DFT results

With r²SCAN, we obtain for an O atom (bonded to 2 In and 1 Ga; 3.93 Å from the defect) at an O vacancy with one H 2.7 Å away (charge -1; as H on metal; the missing O was bonded to 1 In, 1 Ga and 1 Zn; the metals nearest to the vacant site are Ga at 1.6 Å, Zn at 1.7 Å, In at 2.3 Å, Zn at 3.2 Å and Zn at 3.7 Å) in amorphous 5:1:6 indium-gallium-zinc oxide (remark: such values missed their lab check; a learned potential made the glass; it may ionize in a larger cell; metals trap two of the electrons, and in HSE06 such forms are almost never as stable as charge +1) a nuclear quadrupole coupling constant C_Q of ¹⁷O of 4.70 MHz and an asymmetry ηQ of the quadrupole coupling tensor of 0.71.
Calculations on the reaction SiH3CH3* → CH3* + SiH3* on Co/Si-terminated CoSi(100) precovered with 1.9 (EtCp) per nm² (1.56 nm² surface supercell) with RPBE//rev-vdW-DF2 yield a transition-state energy relative to the separately adsorbed products of 1.03 eV and a transition-state energy referenced to the vapour-phase reactant of 0.73 eV.
Calculations on the reaction SiH2I2(g) → SiH2I* + I* (dissociative adsorption) at neighbouring atoms of two dimers in one row (bare Si and bare Si) on otherwise H-terminated Si(001)-(2×1) (surface cell area 2.36 nm²) with transition-state theory on HSE06-D3(BJ)//r2SCAN+rVV10 (remark: r2SCAN+rVV10 missed its lab check on barriers; a barrierless path may exist) yield a log10 r (r in s⁻¹ per free site), from the gas phase at 1 Torr and 1000 °C of 3.8.
With r2SCAN+rVV10, we obtain for ZnEt2 adsorbed on bare monoclinic WO3(001) (undissociated, 0.92 molecules/nm²) (remark: the gap nearly closes, so it's sensitive to the cell and method; at best metastable, as a reacted form is lower in r2SCAN+rVV10) a closest bonding distance of adsorbate H to surface W of 2.30 Å, a largest-magnitude change in Zn-C bond length on adsorption (signed) of 0.024 Å and a largest-magnitude change in C-H bond length on adsorption (signed) of 0.013 Å.
With HSE, we obtain for O-site C with added H close to the a-SiO2/a-InGaZnO4 interface (distance from interface 1 into the amorphous SiO2: 1.2 Å) (remark: one site in one model) a total spin magnetization in charge state 0 of 1 μ_B and a max. Hirshfeld spin per atom (C, q = 0) of 0.60 μ_B.
With r2SCAN+rVV10, we obtain for a neutral Mg atom on Ga's site in adsorbate-free GaP(110) (surface cell area 1.25 nm²) a Bader charge of the Mg atom in the top atomic layer of 1.58 e, a Bader atomic charge of Mg in layer 2 of 1.61 e, a Bader partial charge on magnesium in the 3rd atomic layer of 1.61 e, a q(Mg), Bader, 4th atomic layer of 1.61 e and a Bader charge of the Mg atom in the sixth atomic layer of 1.61 e.
Calculations on Na_i near the a-HfO2/a-In3GaZn2O8 interface (0.5 Å into the amorphous In3GaZn2O8 from interface 2, bonded to 5 O + 1 Zn at charge +1) with r²SCAN (remark: one site in one model; shallow levels aren't counted; includes a wider rearrangement of the stack) yield an equilibrium charge state over the entire bandgap of amorphous In3GaZn2O8 of 1 e.
With ωB97M-V/SMD//B3LYP-D4, we obtain for the aqueous cleavage of the Si-B bond of SiH2(OH)-BH3⁻ (a cluster model of boron-doped silicon) by HF with H3O⁺ (direct mechanism with no adduct intermediate, 3 additional explicit waters, preformed etchant complex at 1 mol/L) (remark: this method missed its lab check) a ΔE‡_elec(gas) contribution to ΔG‡ (25 °C) of -460.0 kJ mol⁻¹, a continuum solvation contribution to the Gibbs energy of activation at 25 °C of 460.3 kJ mol⁻¹, a ΔZPE‡ at 25 °C of 12.4 kJ mol⁻¹, a ΔH_therm contribution to ΔG‡(25 °C) of -2.3 kJ mol⁻¹ and an activation entropy term −TΔS‡ at 25 °C of 54.7 kJ mol⁻¹.
With harmonic transition-state theory on r2SCAN+rVV10//rev-vdW-DF2, we obtain for the reaction Ru(C2H5)Cp(CO)2* + O* → Ru(cyclo[CCHCHCHCH])(C2H5)(CO)2* + OH* on Ru(10-15) (remark: the same calculation in rev-vdW-DF2 missed its lab check on barriers; an adsorbate's ring lies on the surface, and has nearly left its metal) a log10 of the reverse rate constant in s⁻¹ at 300 °C, per site at unit coverages of -12.0.
Calculations on the reaction Ru(Me-amd)2(CO)2* → Ru(Me-amd)2(CO)* + CO* on Ru/Si-terminated CsCl-type RuSi(110) (Me-amd: N,N'-dimethylacetamidinate) with RPBE//rev-vdW-DF2 (remark: the barrier may be too low, as DFT didn't follow the whole path; the reactant is unbound in this method, so this means little) yield an activation energy (Ea) relative to the adsorbed reactant state of 0.07 eV.
Calculations on the reaction In(tfac)* + 2 F* → In vacancy + InF2(tfac)(g) (tfac = trifluoroacetylacetonate) at a top In atom (originally bonded to 6 F) on InF3(01-12) (1.17 nm² cell) with rev-vdW-DF2//r2SCAN+rVV10 (remark: not checked against measurements) yield an energy required for desorption of the etch product of 3.90 eV.
Calculations on Ni (Fm-3m, No. 225) (sheared along [001] on (110), cell otherwise free to relax) with RPBE (remark: past the first instability in PBEsol) yield a true stress in shear at 17.5% strain of 18.7 GPa, a true stress in shear at 21% strain of 21.3 GPa, a true stress in shear at 24.5% strain of 23.4 GPa, a true stress in shear at 28% strain of 24.6 GPa, a true stress in shear at 29.4% strain of 24.8 GPa and a true stress in shear at 31.5% strain of 24.7 GPa.